DFT results

gallium aluminum arsenide (GaAl2As3) (space group P3m1), under biaxial strain of +1% in the (0001) plane by PBEsol => strain-induced change in total energy 2.217 meV atom⁻¹, ⟨σ_∥⟩ (tension positive) 1.539 GPa
ordered Zn0.25Cd0.75S (space group Cm), +3% axial strain in the [001] direction by PET-OMat-S (machine-learned potential) => strain-induced change in total energy 3.845 meV atom⁻¹, longitudinal stress in uniaxial tension (+) or compression (−) 1.718 GPa
thorium nickel germanide (ThNi2Ge2) (space group I4/mmm), under biaxial strain of -0.75% in the (001) plane by SevenNet-l3i5 (machine-learned potential) => strain-induced change in total energy 0.926 meV atom⁻¹, ⟨σ_∥⟩ (tension positive) -1.159 GPa
alpha-cesium tin iodide (space group Pm-3m), -2% axial strain in the [001] direction by r2SCAN (remark: doubtful) => strain-induced change in total energy 2.745 meV atom⁻¹
intermetallic TiNbAl6 (space group C2/m), under biaxial strain of -2% in the (100) plane by MACE-MPA-0 (machine-learned potential) => strain-induced change in total energy 14.32 meV atom⁻¹, ⟨σ_∥⟩ (tension positive) -7.793 GPa
Zn2NBr (space group Pnma), under biaxial strain of +1.2% in the (100) plane by PBE => strain-induced change in total energy 1.522 meV atom⁻¹, ⟨σ_∥⟩ (tension positive) 1.099 GPa
wurtzite aluminum antimonide, -0.75% axial strain in the [0001] direction by RPBE+D3 => strain-induced change in total energy 0.619 meV atom⁻¹, longitudinal stress in uniaxial tension (+) or compression (−) -0.792 GPa
iridium silicide (IrSi2) (space group Fm-3m), +2.4% axial strain in the [001] direction by PET-OMAD-S (machine-learned potential) => strain-induced change in total energy 1.790 meV atom⁻¹, longitudinal stress in uniaxial tension (+) or compression (−) 1.408 GPa